Al0.89Si0.11O1.55 glass by r²SCAN with HSE06's shift (remark: a learned potential made the glass) -> computed Tauc gap 5.72 eV, refractive index at 633 nm 1.646
aluminum hafnium oxynitride glass (Hf/(Al+Hf) = 0.21, N/(N+O) = 0.46) by DFT-r2SCAN (remark: a learned potential made the glass) -> static dielectric constant 12.6
La0.53Ta0.27Al0.15Hf0.05O1.8 glass by DFT-r2SCAN (remark: a learned potential made the glass) -> static dielectric constant 19.5
As0.07Se0.93 glass by r²SCAN with HSE06's shift (remark: a learned potential made the glass; this method failed a lab check: Tauc gap, between like materials) -> computed Tauc gap 1.53 eV
amorphous In54Sn30Zn16 oxide by r²SCAN+rVV10 (remark: a learned potential made the glass) -> density 6.615 g/cm³, Young's modulus 114 GPa, mean coordination of the cations 5.53, mean bond length 2.109 Å, formation energy -1.75 eV/atom
Ge0.33As0.27Te0.328Se0.072 glass by a learned potential -> density 5.042 g/cm³, number density 33.10 atoms/nm³, mean coordination 2.993
In0.71Hf0.29O1.65 glass by DFT-r2SCAN (remark: a learned potential made the glass) -> static dielectric constant 17.8
Ta0.95Ti0.05O2.48 glass by DFT-r2SCAN (remark: a learned potential made the glass) -> static dielectric constant 20.0